Within r2SCAN+rVV10, amorphous Sb58Se42 (remark: a learned potential made the glass) is found to have a harmonic lattice specific heat CV at 100 K of 0.191 kJ/(kg K), a harmonic lattice specific heat CV at 150 K of 0.215 kJ/(kg K), a harmonic lattice specific heat CV at 200 K of 0.225 kJ/(kg K), a harmonic lattice specific heat CV at 250 K of 0.230 kJ/(kg K), a harmonic lattice specific heat CV at 300 K of 0.233 kJ/(kg K) and a harmonic lattice specific heat CV at 400 K of 0.236 kJ/(kg K).
Within r2SCAN+rVV10, non-crystalline Hf–La–O–N (22.9 at.% Hf, 17.2 at.% La, 36.5 at.% O and 23.4 at.% N) (remark: a learned potential made the glass) is found to have a ρ of 8.12 g/cm^3.
non-crystalline In–Hf–Sn–W–O (16.6 at.% In, 9.5 at.% Hf, 6.7 at.% Sn, 2.5 at.% W and 64.7 at.% O) was studied in r2SCAN+rVV10 (remark: a learned potential made the glass), where its site-averaged Hf Born charge equals 4.93 e, its site-averaged In Born charge equals 3.37 e, its site-averaged O Born charge equals -2.25 e, its site-averaged Sn Born charge equals 4.14 e and its site-averaged W Born charge equals 6.17 e.
Within r2SCAN, a-FeCoSiB (atomic ratio Fe:Co:Si:B = 48:22:19:11) (remark: a learned potential made the glass) is found to have a ρ of 7.07 g/cm^3.
a-NiAlSiB (atomic ratio Ni:Al:Si:B = 50:29:9:12) was studied in r2SCAN (remark: a learned potential made the glass; some cells are partly ordered), where its harmonic lattice specific heat CV at 100 K equals 0.258 kJ/(kg K), its harmonic lattice specific heat CV at 150 K equals 0.375 kJ/(kg K), its harmonic lattice specific heat CV at 200 K equals 0.447 kJ/(kg K), its harmonic lattice specific heat CV at 250 K equals 0.493 kJ/(kg K), its harmonic lattice specific heat CV at 300 K equals 0.522 kJ/(kg K) and its harmonic lattice specific heat CV at 400 K equals 0.556 kJ/(kg K).
Within r2SCAN+rVV10, non-crystalline Ta–Ti–Ge–Nb–O (15.8 at.% Ta, 6.4 at.% Ti, 6.1 at.% Ge, 2.1 at.% Nb and 69.7 at.% O) (remark: a learned potential made the glass) is found to have a harmonic lattice specific heat CV at 500 K of 0.442 kJ/(kg K) and a harmonic lattice specific heat CV at 600 K of 0.460 kJ/(kg K).
Within r2SCAN+rVV10, amorphous Sb42Ge23Te35 (remark: a learned potential made the glass; this method failed its lab check; its conductivities tend to be low) is found to have an AF thermal conductivity at 300 K of 0.158 W m⁻¹ K⁻¹ and a thermal diffusivity α at 300 K of 0.125 mm²/s.
non-crystalline Al–Bi–O (22.8 at.% Al, 17.2 at.% Bi and 60 at.% O) was studied in r2SCAN+rVV10 (remark: a learned potential made the glass), where its ρ equals 6.142 g/cm^3, its Young's modulus equals 83.505 GPa, its cation coordination number (mean) equals 4.729, its average bond length d_avg equals 2.040 angstrom and its formation energy relative to the pure elements equals -2.403 eV per atom.